Formula, Symmetry, Case, Method, net magnetization [μB per atom]
Mn3Ni2Si, Fd-3m, ε_biax = +1% in the (001) plane, DFT-PBEsol, 1.80